DFT results

| formula | space group | system | functional | remark | result |
|---|---|---|---|---|---|
| CrFe2Rh | I4/mmm | (101) surface, ending in half a plane of Cr over Fe | r2SCAN | - | moment within spheres of topmost atoms (Cr) 3.69 μB; moment within spheres of topmost atoms (Fe) 3.14 μB; moment within spheres of topmost atoms (Rh) 0.56 μB |
| CeNbO₄ | C2/c, no. 15 | (110) slab, terminated by CeO over O | r2SCAN+U | - | moment within spheres of topmost atoms (Ce) 0.93 μB |
| Ni₃Pt₄Sn | I4/mmm, no. 139 | (001) slab, terminated by half a plane of NiSn over 2 Pt | r2SCAN | - | moment within spheres of topmost atoms (Ni) 0.80 μB |
| Cs₂Ni(NO₃)₄ | P-1, no. 2 | (001) slab, terminated by CsO over O | r2SCAN+U | - | moment within spheres of topmost atoms (Ni) 1.68 μB |
| GdPtP | P-6m2, no. 187 | (0001) slab, terminated by half a plane of Gd over PtP | r2SCAN | - | moment within spheres of topmost atoms (Gd) 7.07 μB |
| Heusler Co₂TiSn | - | (100) slab, terminated by half a plane of Co over TiSn | r2SCAN | - | moment within spheres of topmost atoms (Co) 1.37 μB |
| ZnPdGaO4 | C2/m | (110) surface, ending in half a plane of Pd over Zn | r2SCAN | - | moment within spheres of topmost atoms (Pd) 0.66 μB |
| Sr₂Co(PO₄)₂ | P2₁/c, no. 14 | (100) slab, terminated by half a plane of Sr₂O₂ over PO | r2SCAN+U | - | moment within spheres of topmost atoms (Co) 2.54 μB |
| Co4Ga3Al | P4/mmm | (100) surface, ending in half a plane of Co over Ga3Al | r2SCAN | - | moment within spheres of topmost atoms (Co) 1.58 μB |
| C₂H₂₀CuLi₂N₆O₂₂P₆ | P-1, no. 2 | (10-1) slab, terminated by O (out of HNO₂) over O (out of HP₂O₃), H (out of HO), H, O (out of HO), H, HP₂O₂ (out of HP₂O₃), HNO (out of HNO₂) and O | r2SCAN+rVV10 | - | moment within spheres of topmost atoms (Cu) 0.75 μB |
| Fe8Pt | I4/mmm | (100) surface, ending in 3 Fe over Fe2Pt | r2SCAN | - | moment within spheres of topmost atoms (Fe) 3.15 μB; moment within spheres of topmost atoms (Pt) 0.51 μB |
| CaCoP2O7 | P-1 | (001) surface, ending in O over O and CaP | r2SCAN+U | - | moment within spheres of topmost atoms (Co) 2.59 μB |
| orthorhombic YFeO₃ | - | (121) slab, terminated by O over 2 O, O and O | r2SCAN+U | - | moment within spheres of topmost atoms (Fe) 3.76 μB |
| Ti₂VO₄ | Fdd2, no. 43 | (010) slab, terminated by 2 O over Ti₂V | r2SCAN+U | - | moment within spheres of topmost atoms (Ti) 0.51 μB; moment within spheres of topmost atoms (V) 2.05 μB |
| V₃Co₂₀B₆ | Fm-3m, no. 225 | (111) slab, terminated by 3 Co over 3 Co and 3 B | r2SCAN | - | moment within spheres of topmost atoms (Co) 1.72 μB; moment within spheres of topmost atoms (V) 0.60 μB |
| 2H-AgFeO₂ | - | (10-11) slab, terminated by half a plane of Fe over O | r2SCAN+U | - | moment within spheres of topmost atoms (Fe) 3.49 μB |
| CrNb4S8 | P63/mmc | (10-10) surface, ending in half a plane of Nb over 2 S, 2 S, CrNb2, 2 S, 2 S, 2 Nb and 2 S | r2SCAN | - | moment within spheres of topmost atoms (Cr) 2.63 μB |
| Y₂In | P6₃/mmc, no. 194 | (10-10) slab, terminated by YIn over 2 Y | r2SCAN | - | moment within spheres of topmost atoms (Y) 0.02 μB |
| rhodonite (MnSiO₃) | - | (01-1) slab, terminated by half a plane of O over Mn (out of MnO), O (out of MnO), half a plane of O and Si | r2SCAN+U | - | moment within spheres of topmost atoms (Mn) 4.03 μB |
| MnPt₅ | C2/m, no. 12 | (110) slab, terminated by half a plane of Mn over Pt | r2SCAN | - | moment within spheres of topmost atoms (Mn) 4.22 μB |
| MnAsS₄ | C2/m, no. 12 | (100) slab, terminated by 2 S over MnAs | r2SCAN+rVV10 | - | moment within spheres of topmost atoms (Mn) 2.69 μB |
| SrNi₂V₂O₈ | I4₁cd, no. 110 | (110) slab, terminated by half a plane of O over O (out of NiV₂O₄), NiV₂O₃ (out of NiV₂O₄), half a plane of O, O, Sr₂Ni₂O₂, O and 2 O | r2SCAN+U | - | moment within spheres of topmost atoms (Ni) 1.61 μB |
| SrVF6 | P-1 | (1-10) surface, ending in F over F and F | r2SCAN+U | - | moment within spheres of topmost atoms (V) 0.77 μB |
| Sc4TeSe | P21/m | (001) surface, ending in Te over Sc | r2SCAN | - | moment within spheres of topmost atoms (Sc) 0.36 μB |
| VWO₄ | I4₁md, no. 109 | (110) slab, terminated by 2 O over VW | r2SCAN+U | - | moment within spheres of topmost atoms (V) 1.49 μB; moment within spheres of topmost atoms (W) 0.35 μB |
| xenotime-type EuAsO₄ | - | (100) slab, terminated by O over EuAsO₂ | r2SCAN | - | moment within spheres of topmost atoms (Eu) 5.98 μB |
| UNi2Ge2 | I4/mmm | (103) surface, ending in Ni over Ge | r2SCAN | - | moment within spheres of topmost atoms (U) 2.34 μB |
| HfMn₆Sn₆ | P6/mmm, no. 191 | (0001) slab, terminated by half a plane of Sn over Sn | r2SCAN | - | moment within spheres of topmost atoms (Mn) 3.85 μB |
| YSc | Pmma, no. 51 | (001) slab, terminated by Y over Sc | r2SCAN | - | moment within spheres of topmost atoms (Y) 0.20 μB; moment within spheres of topmost atoms (Sc) 0.36 μB |
| Co₄Ni | I4/m, no. 87 | (121) slab, terminated by Co₄Ni over Co₄Ni | r2SCAN | - | moment within spheres of topmost atoms (Co) 2.02 μB; moment within spheres of topmost atoms (Ni) 0.83 μB |
| Gd2GeO5 | Pnma | (210) surface, ending in 3 O over 2 O | r2SCAN | - | moment within spheres of topmost atoms (Gd) 6.84 μB |
| TmFe4B | P6/mmm | (10-11) surface, ending in half a plane of Tm over Fe | r2SCAN | 4f moments left out | moment within spheres of topmost atoms (Fe) 3.00 μB |